Simulation summary

At the rev-vdW-DF2 level, the reaction dmbd* + O* → CH3C(CH)C(CH2)CH3* + OH* on Ru(10-11) (dmbd: 2,3-dimethylbutadiene) (remark: this method missed its lab check) shows a barrier height from the separately adsorbed reactants of 1.20 eV.
At the rev-vdW-DF2 level, the surface reaction HI(ads) + Br(ads) → HBr(ads) + I(ads) on Mo(110) bearing 6.2 preadsorbed Br per nm² (A = 1.12 nm²) (remark: this method missed its lab check on clean surfaces' barriers; the layer rearranges into a higher form than its reference, and a lower one may exist; the path may rise further; only an estimate, as no saddle converged) shows a barrier height from the separately adsorbed reactants of 1.01 eV and an activation barrier for the back reaction starting from separately adsorbed products of 1.00 eV.